{"compound": "Sc3ZrN4", "space_group": "Cmmm", "system": "wavelength: 633, thickness: 10", "method": "r2SCAN", "reflectance contrast between polarisations at 633 nm [points]": 0}
{"compound": "Ba₃CrSe₅", "space_group": "P6₃/mcm, hexagonal", "method": "r2SCAN", "reflectance contrast between polarisations at 633 nm [points]": 1, "mean imaginary relative permittivity ε″ due to interband transitions in the 800–2500 nm range": 1.0, "⟨σ_abs⟩/V over the 700–1350 nm band for a small sphere in H₂O [μm² per μm³]": 8.5, "⟨σ_abs⟩/V over the 400–700 nm band for a small sphere in H₂O [μm² per μm³]": 8.0}